Computed values

Compound; Case; Theory; Remark; Result
clean (0001) surface of hexagonal La2O3; "surface O atom (bonded to 4 La; 0.7 Å below the adsorbate-free surface's top heavy atom) beside intact adsorbed acetylacetone (enol), coverage 0.83 × 10¹⁴ cm⁻²"; r2SCAN on r2SCAN+rVV10 geometries; at best metastable, as a reacted form is lower; ground-state QTAIM charge of O -1.35 e
α-cristobalite SiO2(101) surface with 4.9 single silanol groups per nm²; "surface O atom (bonded to H and Si, and to Fe of the adsorbate; level with the adsorbate-free surface's top heavy atom) beside the adsorbed product of the step O-Fe(C5H5)* + H2O → O-Fe(OH)* + CpH (earlier: FeCp2 binds at O-H and loses Cp as CpH), coverage 0.61 × 10¹⁴ cm⁻²"; r2SCAN on r2SCAN+rVV10 geometries; "the product may have lower forms; less sure, as electrons probably drifted into a level that the hole pulls down"; Bader charge of O with the core hole (hole charge included) -1.03 e
bare amorphous Al2O3 substrate; "O atom (in C2H3O2; bonded to C; accepting an H bond from O) of reacted acetic acid (split into C2H3O2 (on Al) and H (on O)), coverage 0.90 × 10¹⁴ cm⁻²"; r2SCAN on r2SCAN+rVV10 geometries; "one small patch, and a learned potential made the glass; other products may be lower"; "ground-state QTAIM charge of O -1.22 e; Bader charge of O with the core hole (hole charge included) -0.68 e; number of electrons gained by the adsorbate on core-hole formation from Bader analysis, which overestimates the charge transfer 0.12"
a-InGaZnO4 with OH coverage of 6.9 nm⁻²; "O atom (in C4H13HfN2O; bonded to H and Hf; accepting an H bond from O) of the adsorbed product of the step O-Hf(NMe2)3* + H2O → O-Hf(NMe2)2(OH)* + HNMe2 (earlier: Hf(NMe2)4 binds at O-H and loses NMe2 as HNMe2), coverage 0.86 × 10¹⁴ cm⁻²"; r2SCAN on r2SCAN+rVV10 geometries; "one small patch, and a learned potential made the glass; the surface is metastable, as it has a lower form; the product may have lower forms"; "ground-state QTAIM charge of O -1.32 e; Bader charge of O with the core hole (hole charge included) -0.81 e; number of electrons gained by the adsorbate on core-hole formation from Bader analysis, which overestimates the charge transfer 0.18"